First-principles data

Co2OS in I-42d, No. 122; PET-MAD-S 1.6 (machine-learned potential) (remark: not the ground state; doubtful: it relaxed to a cell whose proportions differ from the given one's by over 8%); volume per atom 12.1 Å³ per atom